Calculated properties

near-interfacial V_O in an amorphous ZrO<sub>2</sub>/Al<sub>2</sub>O<sub>3</sub> bilayer, both layers amorphous, 5.7 Å into the amorphous ZrO2 from interface 1, at a site bonded to 3 Zr by DFT-HSE06 (remark: one site in one model) → net magnetic moment (spin only) in charge state +1 1 μB, shortest Zr···Zr separation across the vacancy, charge state +1 3.84 Å, largest atomic Hirshfeld spin population, on Zr, charge state +1 0.54 μB
bare Au(111), ordered monolayer of the carboxylic acid C5H10O2 (R-COOH → RCOO* + ½ H2, R = butyl), 4.58 molecules per nm², 1 per cell by r²SCAN+rVV10 on rev-vdW-DF2 geometries (remark: not checked against measurements; without the herringbone reconstruction) → SAM formation energy per molecule vs the unfunctionalized surface and gas-phase precursor (negative if exothermic) -0.06 eV, work function of the surface without the monolayer 5.25 eV
[ReO<sub>2</sub>F<sub>3</sub>(H<sub>2</sub>O)] in aqueous solution, distorted octahedral, singlet by B3LYP-D4/C-PCM with no outer waters → O–H bond length for the most positively charged H 0.973 Å, zero-point vibrational energy 100.4 kJ mol⁻¹, CN of Re 6
Ba-substituted perovskite SrTiO<sub>3</sub> (3 Ba on Sr sites per 4 formula units), lowest arrangement found, (110) film clamped to the lattice of SrRuO3, space group Pmm2, pseudocubic axes a ≤ b, single domain at 0 K and fixed strain by DFT-PBEsol (remark: the same calculation in r2SCAN+rVV10 missed its lab check; for one orientation of the dopants; the cell is polar, so this may be a frozen ferroelectric's response; r2SCAN+rVV10 missed a lab check of how strain shifts anatase's soft mode; omits the quantum motion that keeps real SrTiO3 non-polar) → polarisation response to a 1 MV/cm field normal to the film, in the more polarisable sense 5.31 μC/cm², volumetric energy storage density (ESD) at 1 MV/cm across the film thickness in the softer bias polarity 2.84 J/cm³
4H-SiC, Sc at the C position (Sc<sub>C</sub>), on the 2b site with 4 Si neighbours at a mean 1.88 Å by DD-RSH-CAM (remark: a charge may not be stable; a lower state may be missing; a further charge may be stable; this method missed its lab check) → most positive stable charge state 4 e
methylated amorphous SiO2 (a model of SiOCH), with 2.8 Si-CH3 and 1.4 OH per nm², reaction OH* + Hacac → acac* + H2O (Hacac = acetylacetone (enol)), 1.45 nm² cell, gas at 10 Pa by transition-state theory on r²SCAN+rVV10 (remark: this method missed its lab check on sticking probabilities; a higher saddle may lie on the way; a lower path may exist; one patch of a glass that a learned potential made; the slab may have a lower form) → Arrhenius activation energy referenced to the adsorbed state at 250 °C 1.33 eV, log10 of the prefactor of the reaction from the adsorbed state in s⁻¹ at 250 °C 12.1, decadic logarithm of the rate coefficient in s⁻¹ for reaction out of the adsorbed state at 250 °C -0.7, log10(k_−1/s⁻¹) for the reverse step at 250 °C 8.2, log10 of the reaction probability at 250 °C -11.2
gas-phase dissociative ionization e⁻ + AcOEt → OEt⁺ (rearranged) + CH3CO + 2 e⁻, parent molecule: ethyl acetate by r²SCAN-D4//ωB97X-D3(BJ) → thermochemical threshold E<sub>th</sub>(0 K) 10.42 eV
gas-phase reaction [BCl2(OH)]2 → 2 BCl2(OH) by ωB97M-V//PBE0-D3(BJ) in PySCF (remark: not checked against measurements; the dimer is a loose pair) → ΔH<sub>diss</sub> at 298 K 21.7 kJ mol⁻¹
interstitial O near the interface of SiO2 on Si(001) under 1.5% biaxial compression, 6.0 Å into the amorphous SiO2 from interface 1, bonded to 2 Si at charge 0, bonded to 2 Si at charge -2, Fermi level at the VBM of Si, against O2 molecules by DFT-r2SCAN (remark: one site in one model; probably a metastable form; not checked against measurements) → formation energy of the defect with charge q = -1 1.34 eV
gaseous ZrCl(OH)2⁺, singlet, cation of: chlorodihydroxozirconium by ωB97X-D3(BJ) → Hirshfeld charge of the zirconium atom 1.23 e, Hirshfeld charge of the chlorine atom -0.08 e, Hirshfeld charge per hydroxo ligand -0.07 e
clean TiN (100) facet, MoO2Cl2 adsorbed on a full inhibitor layer of butylamine (bound by BuNH2 → C4H10N* + ½ H2; 5.6 per nm²), 1.78 nm² cell, gas at 10 Pa by transition-state theory on optB88-vdW//r²SCAN+rVV10 (remark: not checked against measurements; it binds more strongly between the inhibitors; with estimated vibrations) → lg θ<sub>eq</sub> for molecular adsorption at 400 °C, with no reactions considered -8.1
a-InGaZnO<sub>4</sub> (cooling rate 270 K/ps), O atom (bonded to 3 In and 1 Ga at 1.84 to 2.36 Å), defect-free, quenched sample 4 by DFT-r2SCAN (remark: such values missed their lab check; a learned potential made the glass) → ¹⁷O quadrupolar coupling constant C_Q 2.58 MHz, EFG asymmetry parameter η 0.42
Pt(C<sub>2</sub>H<sub>3</sub>N<sub>3</sub>)(OH)(H<sub>2</sub>O)<sub>2</sub>⁺ (aq), square planar, singlet, ligand bound by 1 ring N, protonated at ring N; ligand, in any protonation state: 1,2,4-triazole by ωB97M-V/SMD//B3LYP-D4 with 12 explicit outer waters → total IAO charge of the explicit outer hydration shell 0.23 e
tantalum cluster (n = 3) on a bare AlN(10-10) substrate, unreacted with the surface by rev-vdW-DF2 (remark: the same calculation in r2SCAN+rVV10 missed its lab check; the flat form isn't level) → energy of the heaped or upright form less the flat-lying form 1.59 eV
an isolated pair of neutral He and Sb atoms, lowest electronic state found by scalar-relativistic r²SCAN → energy of the next electron configuration found above the lowest at 0.1 Å separation 0.71 eV, energy of the next electron configuration found above the lowest at 0.125 Å separation 0.81 eV, energy of the next electron configuration found above the lowest at 0.15 Å separation 0.83 eV, energy of the next electron configuration found above the lowest at 1.8 Å separation 0.21 eV, energy of the next electron configuration found above the lowest at 2 Å separation 0.45 eV, energy of the next electron configuration found above the lowest at 2.2 Å separation 0.91 eV
a-InGaZnO (In:Ga:Zn = 5:1:3), O atom (bonded to 2 In, 1 Ga and 1 Zn at 2.02 to 2.40 Å), defect-free, quenched sample 4 by LAK on r²SCAN geometries (remark: such values missed their lab check; a learned potential made the glass) → ¹⁷O quadrupolar coupling constant C_Q 4.29 MHz